Calculated properties

crystal  space group  case  functional  remark  workfunction [eV]
CeGa2  P6/mmm  (11-20) face, 6.3 Å film  DFT (PBEsol)  -  3.90
Ag2Ta3  I4/mmm  (110) face, 9.5 Å film  r²SCAN-L  -  4.56
AgPd5Zn4  P4/mmm  (110) face, 8.2 Å film  DFT (PBEsol)  -  4.66
La3STe2  P-3m1  (10-10) face, 11.2 Å film  TASK  -  2.68
La3N2S  P-3m1  (11-20) face, 7.6 Å film  DFT (PBEsol)  -  2.43
MnMoV2  F-43m  (110) face, 8.3 Å film  HSE06 hybrid DFT  -  4.76
Ti3Ta2Ru4Co  P4mm  (110) surface, 8.6 Å film  DFT-LDA  -  4.33
Au4Cu4In  I4/m  (100) surface, 12.1 Å film  HSE06 hybrid DFT  -  4.67
BiYZr  I4/mmm  (100) face, 4.3 Å film  mBEEF  -  3.63
Au2BaMg  -  (11-20)-oriented film, about 14 Å thick (on the ordered crystal's own axes), with Pd for the outermost Au  HSE06 hybrid DFT  -  2.98
NiRu6Ta5  Immm  (001) face, 12.8 Å film  DFT (PBEsol)  -  4.79
Pt5Sn  C2/m  (100) face, 16.7 Å film  HISS  -  5.04
AuBiTe  -  (001) film, about 10 Å thick (on the ordered crystal's own axes), with As for the outermost Bi  DFT (PBEsol)  -  4.71
IrY3  Pnma  (100) face, 10.7 Å film  HSE06 hybrid DFT  -  3.00
Cu6NiPt  C2/m  (010) face, 9.1 Å film  r2SCAN meta-GGA  -  4.88
ScPtAgZn  F-43m  (110) surface, 4.5 Å film  DFT-LDA  -  3.86
AlGa2Pd2  P-3m1  (10-10) face, 11.0 Å film  HSE06 hybrid DFT  -  4.64
TaMoSi  P-62m  (10-10) surface, 11.9 Å film  DFT (PBEsol)  -  4.54
Cu2GaPt5  Pbam  (100) face, 10.7 Å film  r2SCAN meta-GGA  -  4.93
Ba2PtSi  Amm2  (010) face, 7.5 Å film  SG4  -  2.86
AlRuZr  Cmcm  (100) face, 6.1 Å film  r²SCAN+SOC  -  4.15
Y2TeS  R3m  (11-20) surface, 7.9 Å film  r²SCAN+rVV10  -  3.29
AlCuPt2  I4/mmm  (100) face, 8.0 Å film  SOGGA  -  4.93
Ag5In2Sn2  P-1  (001) surface, 11.2 Å film  PBEsol+D3+SOC  -  4.14
MgCoAs  Pnma  (110) surface, 6.7 Å film  DFT (PBEsol)  -  4.08
MgNi2Sc3  P4/mmm  (110) face, 4.4 Å film  DFT-LDA  -  3.36
AgIn3La2  P3m1  (11-20) face, 9.8 Å film  DFT (PBEsol)  -  3.70
IrBiSb  P21/c  (100) surface, 18.3 Å film  rev-vdW-DF2  doubtful  4.60
Pt2Si2TiZr  Pmc21  (010) face, 14.9 Å film  r2SCAN meta-GGA  -  3.86
AlAu2MgZn  P3m1  (11-20) face, 4.4 Å film  DFT-LDA  -  4.11
S3Se7Sn3Zr2  Cm  nanosheet, 2 layers  rVV10  doubtful  6.11
Co2Fe3Mn2  -  (110)-oriented film, about 11 Å thick (on the ordered crystal's own axes), with Ni for the outermost Co  EV93  -  4.02